DFT results

1. a-Si<sub>3</sub>N<sub>4</sub> (4.3 F nm⁻², 4.3 NH nm⁻²), etch step (*N)3SiF + HF(g) + H2O(g) → (*N)2SiF2 + *NH + H2O(g) (HF breaking the Si-N back bond, with H2O as the proton's relay), cleavage of the 1.77 Å bond of the Si initially coordinated by F at 1.58 Å and N at 1.73, 1.77 and 1.80 Å, cell area 1.16 nm²: r²SCAN+rVV10 (remark: its edge-sharing tetrahedra may be unusually reactive; one patch of a glass that a learned potential made; one site of one small amorphous model; the surface is metastable, as it has a lower form) ΔZPE of reaction (isolated reactants to isolated products) 0.13 eV
2. clean m-HfO<sub>2</sub>(-111), Si atom (in SiH3; bonded to 3 H, and to O of the surface) of reacted Si2H6 (split into SiH3 (on O) and SiH3 (on Hf)), 0.76 nm⁻² coverage: r²SCAN on r²SCAN+rVV10 geometries (remark: other products may be lower) Bader charge on Si in the ground state 2.78 e, Bader atomic charge q(Si) in the core-hole final state, hole charge counted 2.16 e, screening electrons gained by the adsorbate with the core hole (Bader count, which overstates charge transfer) 0.32
3. wurtzite AlN with In on 16.7% of the cation sites, (0001) film at -2% biaxial strain, one quasi-random Al40In8N48 cell, lowest unconstrained path found for polarization reversal in 48 formula units: PBEsol (remark: not checked against measurements) transition-state energy for polarization switching, relative to the initial polar state 104.4 meV per formula unit
4. In-Ga-Zn oxide (amorphous, 5:1:6 metal atomic ratio), Zn atom (bonded to 3 O and 1 H; to 4 O without the defect; 1.72 Å from the defect) at an O vacancy holding one H (charge -1; as H on metal; the missing O was bonded to 1 In, 1 Ga and 1 Zn; nearest metals In at 1.7 Å, In at 2.0 Å, In at 2.3 Å, Zn at 2.3 Å and Zn at 3.7 Å): r2SCAN (remark: such values missed their lab check; a learned potential made the glass; the structure isn't a minimum in HSE06; metals trap two of the electrons, and in HSE06 such forms are almost never as stable as charge +1) ⁶⁷Zn quadrupole coupling constant (C_Q) 33.5 MHz, asymmetry parameter η of the electric field gradient tensor 0.24
5. a-In-Ga-O (cation ratio In:Ga = 3:1), O atom (bonded to 3 In; to 4 In without the defect; 3.52 Å from the defect) at interstitial H (charge +1; as a hydroxyl; nearest metals In at 2.7 Å, In at 2.8 Å, In at 2.8 Å, Ga at 3.0 Å and In at 3.2 Å): HSE06 on r²SCAN geometries (remark: such values missed their lab check; a learned potential made the glass; includes a lasting rearrangement of the glass) C_Q(¹⁷O) 4.57 MHz
6. amorphous WO<sub>3</sub> surface bearing 4.1 OH groups per square nanometer, a model of the native oxide on W metal, reaction OH* + EtOH → OEt* + H2O (EtOH = ethanol), 1.46 nm² supercell: r²SCAN+rVV10 (remark: not checked against measurements; one patch of a glass that a learned potential made) reaction energy to the fully separated products, referenced to the separated reactants -0.17 eV
7. Si [Fd-3m], ordered B-for-Si substitution (1 per 16 Si sites), charge-neutral Si<sub>15</sub>B cell with F-43m symmetry, sheared on the (111) plane in the [11-2] direction, remaining stresses relaxed to zero: r2SCAN ΔV/V<sub>0</sub> at shear strain γ = 21% -1.2 %, ΔV/V<sub>0</sub> at shear strain γ = 24.5% -1.8 %, ΔV/V<sub>0</sub> at shear strain γ = 28% -2.6 %, ΔV/V<sub>0</sub> at shear strain γ = 31.5% -3.4 %, ΔV/V<sub>0</sub> at shear strain γ = 35% -4.2 %, ΔV/V<sub>0</sub> at shear strain γ = 38.5% -5.2 %
8. VSi<sub>2</sub> [P6<sub>2</sub>22], (10-10) face, outer planes as cut: Si2/V/Si2/Si at depths of 0.0/0.6/1.3/1.9 Å: optB88-vdW//rev-vdW-DF2 (remark: not checked against measurements) surface energy σ (at mid-range chemical potentials) 2.24 J/m²
9. the gas-phase dissociation GeHMe2⁻ → GeHMe + CH3⁻: ωB97M-V//ωB97X-D3(BJ) (remark: not checked against measurements) reaction energy for dissociation at 0 K 3.29 eV
10. a-Ga-Zn-O (cation ratio Ga:Zn = 1:2), O atom (bonded to 4 Zn; to 1 Ga and 3 Zn without the defect; 2.36 Å from the defect) at an O vacancy holding one H (charge -1; as H on metal; the missing O was bonded to 1 Ga and 3 Zn; nearest metals Zn at 1.5 Å, Zn at 1.6 Å, Zn at 1.8 Å, Zn at 2.0 Å and Zn at 3.3 Å): r2SCAN (remark: not checked against measurements; a learned potential made the glass; metals trap two of the electrons, and in HSE06 such forms are almost never as stable as charge +1; without the cell's charged background, about 0.2 eV higher per unit of positive charge; with the core hole its sign may differ) initial-state O 1s core-level binding energy shift relative to the O average in the defect-free film -0.21 eV, O 1s BE shift (initial state only, same atom, defective minus pristine) 0.07 eV
11. O vacancy in the interfacial region of orthorhombic Hf<sub>0.5</sub>Zr<sub>0.5</sub>O<sub>2</sub>(100) on amorphous SiO<sub>2</sub>, 1.8 Å into the amorphous SiO2 from interface 1, total charge 0, reaction: Si-Si + H2O → Si-OH + H-Si: r2SCAN (remark: one path at one site in one model; the bonds that change differ from those named; not checked against measurements) forward activation energy 2.13 eV, E<sub>a</sub>,rev 1.81 eV, reaction energy ΔE<sub>r</sub> (E<sub>FS</sub> − E<sub>IS</sub>) 0.32 eV
12. the gas-phase reaction Sc(Me-amd)Cp2 → Sc(Me-amd)Cp + Cp, Me-amd: N,N'-dimethylacetamidinate: a collision-limit estimate on CCSD(T)//PBE0-D3(BJ) with Lindemann falloff (remark: not checked against measurements) upper-limit log10 k (k in s⁻¹) at 300 °C with 100 Pa of N<sub>2</sub> as bath gas -17.2
13. vacancy on an O site in an Ru(0001)/a-SiO<sub>2</sub>/Ru(0001) stack enriched by 1.1 O atoms per square nanometre, N = 10.5×10¹³ cm⁻², a-SiO<sub>2</sub> site coordinated to 2 Si, 3.8 Å from the electrode's outermost plane at interface 1: HSE06 (remark: one site in one model; run without spin) ΔN<sub>Bader</sub> of the electrode due to the defect (positive for electrons gained) -0.03, nearest Si-Si distance spanning the vacancy 2.51 angstrom
14. Si-terminated bare CoSi<sub>2</sub>(111) surface (outermost trilayer Si-Co-Si), surface Si atom (bonded to 4 Co and 2 Si, and to Zr of the adsorbate; 1.5 Å below the adsorbate-free surface's top heavy atom) beside reacted ZrCl4 (split into Cl3Zr (on Co and Si) and Cl (on Co and Si)), 0.91 nm⁻² coverage: r²SCAN on r²SCAN+rVV10 geometries (remark: other products may be lower) Bader charge on Si in the ground state 0.61 e, Bader atomic charge q(Si) in the core-hole final state, hole charge counted -0.45 e
15. two-atom system of uncharged Ne and Cr in free space, unrestricted formalism, lowest electronic state obtained: scalar-relativistic r²SCAN ⟨S²⟩ at 2.6 Å 12, ⟨S²⟩ at 2.8 Å 12
16. interstitial O at the coincidence interface of RuAl(110) with Si-terminated 3C-SiC(111), solute coverage 1 atom per 1.64 nm², 13:20 coincidence cell, 16.1° rotation, SiC strained 0.8% and -1.3%: RPBE (remark: the same calculation in r2SCAN missed its lab check; an idealized interface, with no sites tried inside the SiC; includes a transfer of charge that parted faces wouldn't have) change in Griffith work of interfacial separation per solute atom (Rice-Wang, negative if embrittling), solute on the SiC fracture surface -0.84 eV